Computed values

With MACE-MPA-0 (machine-learned potential), we obtain for MgLaSn (P4/nmm) a frequency of the lowest Γ-point optical mode (negative values denote imaginary frequencies) of 51.32 cm⁻¹. With PET-OMat-S (machine-learned potential), we obtain for Co2Al (Cmmm, orthorhombic) a frequency of the lowest Γ-point optical mode (negative values denote imaginary frequencies) of 92.52 cm⁻¹. With PBEsol, we obtain for Sr2Ni3 (Immm) a frequency of the lowest Γ-point optical mode (negative values denote imaginary frequencies) of 95.56 cm⁻¹. With PET-OMat-S (machine-learned potential), we obtain for MoCS (Cmc2_1, orthorhombic) a frequency of the lowest Γ-point optical mode (negative values denote imaginary frequencies) of 203.5 cm⁻¹. With PET-MAD-S 1.6 (machine-learned potential), we obtain for BaCaBiBr (R-3m, rhombohedral) a frequency of the lowest Γ-point optical mode (negative values denote imaginary frequencies) of 40.17 cm⁻¹. With PBEsol, we obtain for ScHfIr2 (I4/mmm, tetragonal) a frequency of the lowest Γ-point optical mode (negative values denote imaginary frequencies) of 115.9 cm⁻¹. Calculations on TiCu2 (P6/mmm) with PET-OMat-S (machine-learned potential) yield a frequency of the lowest Γ-point optical mode (negative values denote imaginary frequencies) of 80.59 cm⁻¹. Calculations on CdHg2S3 (Cmc2_1, orthorhombic) with PET-MAD-S 1.6 (machine-learned potential) yield a frequency of the lowest Γ-point optical mode (negative values denote imaginary frequencies) of 23.40 cm⁻¹. With PBEsol, we obtain for Y3RhGa3Si2 (P-62m, hexagonal) a frequency of the lowest Γ-point optical mode (negative values denote imaginary frequencies) of 125.2 cm⁻¹. With r2SCAN, we obtain for Sc4Ni2GaGe4 (C2/m, monoclinic) a frequency of the lowest Γ-point optical mode (negative values denote imaginary frequencies) of 82.81 cm⁻¹. With PBEsol, we obtain for ordered Ga0.5Al1.5NP (Cm, monoclinic) a frequency of the lowest Γ-point optical mode (negative values denote imaginary frequencies) of 87.65 cm⁻¹. With PBEsol, we obtain for Ba4GaO (Pmn2_1, orthorhombic) a frequency of the lowest Γ-point optical mode (negative values denote imaginary frequencies) of 18.47 cm⁻¹. With PBEsol, we obtain for Al3PAs2 (C2, monoclinic) a frequency of the lowest Γ-point optical mode (negative values denote imaginary frequencies) of 94.91 cm⁻¹. Calculations on PtSbAs (P2_13, cubic) with PBEsol yield a frequency of the lowest Γ-point optical mode (negative values denote imaginary frequencies) of 83.15 cm⁻¹. With MACE-MPA-0 (machine-learned potential), we obtain for Ti4Ga5Sn (P4/m, tetragonal) a frequency of the lowest Γ-point optical mode (negative values denote imaginary frequencies) of 100.7 cm⁻¹. With PBEsol, we obtain for Co5Cu2 (R-3m, rhombohedral) a frequency of the lowest Γ-point optical mode (negative values denote imaginary frequencies) of 60.55 cm⁻¹.